First-principles data

compound, symmetry, case, method, remark, result
bare monoclinic WO3(001), -, "ordered monolayer of the carboxylic acid C12H24O2 (R-COOH → RCOO* + H*, R = undecyl, H* on a surface anion), 1.84 molecules per nm², 1 per cell", BEEF-vdW on rev-vdW-DF2 geometries, "not checked against measurements; protons moved, so the layer isn't quite the equation's product", "reaction energy per molecule (from the uncoated surface and the gas, negative if favourable) -1.54 eV"
monoclinic HfO2, P2_1/c, "Ta_i, charge 0, spin 1/2, about C1 symmetry, nucleus: Ta with 6 O at 2.07 to 2.35 Å and 3 Hf at 2.60 to 2.83 Å, part of the defect and with the most spin", PBEsol on HSE06 geometries, "transition-metal guests' couplings missed their lab check; much of the isotropic part may be the PAW potential's error; the PAW potential made test molecules' isotropic parts too large; the orbital term is left out, and may be large; the isotropic part lacks core polarization", isotropic ¹⁸¹Ta hyperfine coupling a 166 MHz
amorphous In-Ga-Zn oxide (In:Ga:Zn = 5:1:3), -, "In atom (bonded to 5 O; 3.50 Å from the defect) at an O vacancy (charge +2; the missing O was bonded to 2 In and 1 Zn; nearest metals Zn at 2.0 Å, In at 2.4 Å, In at 2.5 Å, In at 3.4 Å and In at 3.5 Å)", HSE06 on r2SCAN geometries, "such values missed their lab check, which had only other elements; a learned potential made the glass", quadrupole coupling C_Q of ¹¹⁵In -319 MHz
amorphous Si3N4 with 4.3×10¹⁴ cm⁻² NH2 and 4.3×10¹⁴ cm⁻² NH, -, "WF6 adsorbed, simulation cell cross-section 1.16 nm²", HSE06-D3(BJ)//r2SCAN+rVV10, not checked against measurements; one patch of a glass that a learned potential made; the adsorbed molecule has a nearly broken bond; the slab has a lower form, molecular adsorption energy (negative if bound) -1.27 eV